When the (111) surface plane of orthorhombic VCdCuO₄ (space group Cmcm, no. 63) (half a plane of Cd termination above O, from the bulk band edges) is calculated with HSE, the conduction band minimum below the vacuum level is 3.38 eV.

We ran r²SCAN on a random solid solution of (Gd₀.₁₂₅La₀.₈₇₅)₂Sn₂O₇ (space group Fd3̄m, no. 227) and found that its average sphere-integrated spin moment magnitude per Gd atom is 6.84 μ_B.

We ran r2SCAN+rVV10 on ZrGeTe3Se (space group Cmc21) and found that its energy cost of exfoliation per unit area (ΔE_exf) is 23.6 meV/Å^2, its exfoliation energy per atom is 85 meV/atom and its monolayer ionization energy is 4.92 eV.

When the (001) surface of Cu2Al2SeS3 (space group C2) (ending in S over Al and, on the other side, ending in Cu over Se) is calculated with r²SCAN, the mean surface energy γ is 0.56 J m⁻², the unoccupied surface-state position below the conduction band edge is 0.10 eV and the tensile surface stress averaged over both faces and all in-plane directions is 0.1 N/m.

We ran r²SCAN on the (011) surface of ZnGeAsP (space group I212121) (ending in half a plane of As over Zn) and found that its outward displacement of the outermost As atoms relative to the slab centre is -0.23 Å.

When a random solid solution of Ni₀.₅Fe₀.₅MoO₄ (space group P2/c, no. 13) is calculated with r2SCAN+U (remark: The cell didn't keep the structure that is given, since the atoms of one kind of site moved 0.09 Å together, so its values are those of a distorted form), the average sphere-integrated spin moment magnitude per Fe atom is 3.39 μ_B and the average sphere-integrated spin moment magnitude per Ni atom is 1.69 μ_B.

When lanthanum substituting for calcium (LaCa) in cubic In₂CaO₄ (space group Fd3̄m, no. 227) is calculated with HSE (remark: further charges may be stable), the charge-state transition level (+1/0) referenced to the VBM is 3.51 eV and the charge-state transition level (+1/0) under the CBM is 0.05 eV.

We ran r²SCAN on the (001) surface plane of tetragonal Zn₅TeSe₄ (space group I4̄m2, no. 119) (half a plane of Zn termination above Se, Zn, Se, Zn, Se, Zn and Se, from the bulk band edges) and found that its conduction band minimum below the vacuum level is 3.81 eV.

When orthorhombic Cd₄TeSe₃ (space group Pmm2, no. 25) is calculated with r2SCAN+rVV10, the average volume per atom is 29.8 A^3/atom.

We ran r²SCAN on the (010) surface plane of orthorhombic CoSb₂ (space group Pnnm, no. 58) (Sb termination above Co) and found that its surface energy per unit area is 1.10 J m⁻².

We ran r²SCAN on the neutral cobalt vacancy (VCo) in orthorhombic CoYGe (space group Pnma, no. 62) (Co-rich) and found that its unrelaxed formation energy E_f is 0.77 eV and its change in net magnetic moment is 1.8 μ_B.

When rhombohedral ZnPdSr₂ (space group R3m, no. 160) is calculated with r2SCAN+rVV10, the monolayer strain on release from the crystal is 0.6 %, the d_interlayer (bulk) is 7.80 Å and the shortest distance between atoms in adjacent layers is 4.52 Å.

We ran r²SCAN on a dilute Zr solute on Co's site in Co2N (space group Pnnm) and found that its solution enthalpy at the solid solubility limit is 2.25 eV and its volume change is 12.0 Å³ per solute atom.

We ran r²SCAN on the (001) surface plane of orthorhombic WPuC₂ (space group Pnma, no. 62) (C termination above W) and found that its on-site magnetic moment μ of the outermost Pu atoms is 4.45 μ_B.

We ran r2SCAN+U on the (112) surface of MnCrO4 (space group Cmcm) (ending in O over O) and found that its isotropic surface stress f (tensile positive) is 0.4 N/m.

When the neutral scandium vacancy (VSc) in monoclinic Sc₄GeTe₄ (space group C2/m, no. 12) (site 4i at 0.41 0 0.09, Sc-rich) is calculated with r2SCAN+rVV10, the unrelaxed formation energy E_f is 4.86 eV.

When the magnesium-tantalum pair (MgZr–TaZr) in m-ZrO₂ is calculated with r²SCAN, the charge-state transition level (-1/-2) referenced to the VBM is 4.23 eV.

When migration of the hydrogen interstitial in polar orthorhombic HfO₂ (charge state -1) is calculated with r²SCAN, the barrier to migration in the [1 0 0] direction is 0.77 eV, the (0 1 0) in-plane migration barrier (upper bound) is 1.84 eV and the activation barrier for 3D migration (upper bound) is 1.97 eV.

We ran r²SCAN on the neutral oxygen vacancy (VO) in monoclinic GdO₂ (space group C2/m, no. 12) (site 4i at 0.42 0 0.57, O-rich) and found that its unrelaxed formation energy E_f is 1.30 eV and its change in net magnetic moment is 0.0 μ_B.

We ran r²SCAN on the (101) surface of Fe2Pt3 (space group Fdd2) (ending in Pt over FePt) and found that its work function Φ is 5.03 eV.

We ran r²SCAN on the (021) surface plane of orthorhombic Ca₂PN₃ (space group Cmce, no. 64) (Ca termination above N, Ca (out of CaN), N (out of CaN), P, N and Ca, from the bulk band edges) and found that its conduction band minimum below the vacuum level is -0.45 eV.

When Ge on Si's site next to P on C's site in 4H-SiC (space group P63mc) is calculated with HSE (remark: shallow levels aren't counted), the charge state with the lowest formation energy at every E_F in the gap is 1 e.

When orthorhombic Bi₂Hf (space group Fmmm, no. 69) is calculated with r2SCAN+rVV10, the density of states at the Fermi energy including spin-orbit interaction is 0.46 per eV per atom.

When the (011) surface of Si2NCl5 (space group P21/c) (ending in Cl over Cl, Cl, Cl and Si2Cl) is calculated with r2SCAN+rVV10, the computed surface bandgap E_g is 5.86 eV.